DFT results

Ga vacancy near the SiO2/GaN(1-100) interface, 3.4 Å into the GaN from interface 2, at a site bonded to 4 N; HSE06 (remark: one site in one model; the defect moves or rebonds away from this site; not converged with the cell's size; this method missed its lab check); vertical level above valence band of GaN (charge +4 to +3): 0.81 eV; relaxation energy after the vertical transition (charge +4 to +3): 0.70 eV; mass-weighted displacement ΔQ between the charge states (+4/+3): 4.3 amu^½ Å
V_O near the HfO2/GaN(0001) interface, 4.7 Å into the amorphous HfO2 from interface 2, the N face, (000-1), of GaN against HfO2, at a site bonded to 3 Hf; HSE06 (remark: one site in one model; one charge is only metastable; this method missed its lab check; includes rebonding); vertical level above valence band of GaN (charge 0 to +1): 2.04 eV; relaxation energy after the vertical transition (charge 0 to +1): 1.20 eV; mass-weighted displacement ΔQ between the charge states (+1/0): 10.1 amu^½ Å
Ga vacancy near the interface of coherently strained Al0.5Ga0.5N on GaN(0001), 1.6 Å into the GaN from interface 2, the N face, (000-1), of GaN against Al0.5Ga0.5N, at a site bonded to 4 N; HSE06 (remark: one site in one model; a metastable level; the defect moves or rebonds away from this site; a broken-symmetry spin state; this method missed its lab check; includes rebonding); vertical level above valence band of GaN (charge +2 to +1): 2.57 eV; relaxation energy after the vertical transition (charge +2 to +1): 1.77 eV; mass-weighted displacement ΔQ between the charge states (+2/+1): 11.0 amu^½ Å